Calculated properties

According to ωB97X-D3(BJ), the gas-phase reaction of MoBr4 with (CH3)2NNH2 to form Mo(CH3N(CH3)NH)Br3 by proton transfer and HBr elimination has a bond length r(Mo–Br) (reactant 1, reacting bond) of 2.36 angstrom, a Mayer bond index for the Mo-Br bond that reacts in the first reactant of 1.17, a net charge on the Mo atom in reactant 1 by Hirshfeld partitioning of 0.49 e, a d(H–N) of the reacting bond in the second reactant of 1.01 angstrom and a Mayer bond order of the reacting H-N bond in the second reactant of 0.99.